First-principles data

formula, space group, system, theory, remark, ¹H A-tensor principal component of least magnitude [MHz], ¹H hyperfine parameter A2 (principal values ordered by magnitude) [MHz], largest-magnitude eigenvalue of A(¹H) [MHz]
β-Si3N4, P63/m, "vacancy of N next to interstitial H, charge +1, spin 1/2, on the N site with 3 Si at a mean 1.73 Å, about Cs symmetry, nucleus: H with 1 Si at 1.54 Å, part of the defect, 2.18 Å from the atom with the most spin", HSE06, this charge is never the stable one, 34.2, 35.4, 105
alpha-quartz SiO2, -, "F atom occupying an O lattice site neighboring an interstitial H atom, charge +1, spin 1/2, about C1 symmetry, nucleus: H with 1 Si at 1.98 Å and 2 O at 2.25 to 2.27 Å, part of the defect and with the most spin", HSE06, this charge is never the stable one, 1344, 1344, 1366